Computed values

Formula; Space group; Case; Method; Remark; Result
(2×1) phase of H-covered Ge(001); -; "band of the symmetric Ge-H stretch of GeH2 bonded to two Ge (2 modes per cell) at the reacting site before the step H* + H* → H2(g) (with both atoms from the first of two neighbouring top atoms that aren't dimerised (GeH-H and GeH-H); each site atom also has an outer H), supercell cross-section 2.6 nm²"; rev-vdW-DF2; not checked against measurements; infrared band strength per cell for out-of-plane polarisation 24 km/mol
bond-breaking step RhCl(CO)2* → Rh(CO)2* + Cl* on aluminum-precovered rhodium (111), 11.9 Al nm⁻²; -; cell cross-section 1.01 nm^2; harmonic transition-state theory on optB88-vdW//rev-vdW-DF2; "the same calculation in rev-vdW-DF2 missed its lab check on clean surfaces' barriers; a bond is so stretched that an adsorbate may be little more than its pieces; an adsorbed state may be short-lived; it may split as it lands; the search may have missed a lower arrangement of the layer; may be too fast, as any rise to the separated fragments isn't counted"; "log10 of the forward rate coefficient in s⁻¹ at 200 °C 11.8; log10 of the forward rate coefficient in s⁻¹ at 300 °C 11.9; log10 of the forward rate coefficient in s⁻¹ at 400 °C 12.0"
glassy GeSe2; -; reaction Se-Se + CH3OH → Se-OCH3 + H-Se of one molecule with one Se-Se bond, at one 2.36 Å bond picked for a low transition state, with the attacked Se bonded to 1 Ge and 1 Se, and the leaving Se to 1 Se and 1 Ge at an angle of 101° to the bond; r2SCAN+rVV10; "barely checked against measurements; a learned potential made the glass; probably about 0.2 eV too low, to judge by coupled cluster on molecules; a higher saddle may lie on the way"; "E(TS) − E(free molecule) − E(empty glass) 1.30 eV; ETS − E(lowest state of the molecule beside the bond) 1.69 eV"
OsAl; Pm-3m; vacancy-mediated migration of Co, occupying the Al lattice site, associated with a missing Al atom; RPBE on r2SCAN geometries; in the lowest pair an atom of Os has filled the Al vacancy and left its own site empty; μ(Co) in the lowest-energy state 0.95 μB
reaction AlCpCl* → AlCl* + (Cp)* on Al/Ru-terminated RuAl(110); -; -; harmonic transition-state theory on optB88-vdW//rev-vdW-DF2; "the same calculation in rev-vdW-DF2 missed its lab check on barriers; an adsorbate's ring lies on the surface, and has nearly left its metal"; "log10 of the forward rate coefficient in s⁻¹ at 200 °C 11.6; log10 of the forward rate coefficient in s⁻¹ at 300 °C 11.9; log10 of the forward rate coefficient in s⁻¹ at 400 °C 12.1"
neighbouring Fe_W + O_Se defect pair in a free-standing 2H-WSe2 monolayer; -; -; r2SCAN+rVV10 with spin–orbit coupling; such values missed their lab check; "(-/2-) level relative to the valence band maximum 1.79 eV; (-/2-) level's depth below the conduction band minimum -0.38 eV; charge-state transition energy E(-1/-2) on the absolute vacuum scale -3.30 eV"
monoclinic gallium oxide; -; Ga-site Be next to an interstitial Li atom (Be_{Ga}–Li_{i}), lowest-energy structure taken separately for each charge; HSEsol; not checked against measurements; "minimum principal component of the elastic dipole tensor for q = 0 (positive = expansive) -7.4 eV; second-largest principal component of the elastic dipole tensor for charge state 0 (positive if the defect expands the lattice) -1.1 eV; maximum eigenvalue of the elastic dipole tensor Pij for q = 0 (positive = expansive) 9.0 eV"
bixbyite yttrium oxide; -; Y-site Cu (Cu_{Y}), Y site, CN = 6 (O), d_avg = 2.28 Å, M = 2 μB (q = +2), 1 μB (q = +1); r2SCAN; "the same atoms are lower as another defect; the spin is unsure; one charge would lose its carrier to a band; the host also self-traps holes; from an extrapolated curve; such barriers missed their lab check, and real ones can be far lower"; "classical activation energy for hole capture at charge +1, from the CC diagram 0.31 eV; Marcus-theory energy barrier to hole capture, initial charge +1 0.31 eV"